compound; symmetry; method; remark; mixing enthalpy with respect to R3m Sr2RuGa and R3m Ca2RuGa [meV atom⁻¹]
Sr7CaRu4Ga4; R3m; SOGGA11; doubtful: it includes the strain energy of another functional's geometry; -0.375
Ga2Ru2Ca3Sr; Cm; r2SCAN+D3(BJ)-ATM; doubtful: it includes the strain energy of another functional's geometry; 2.722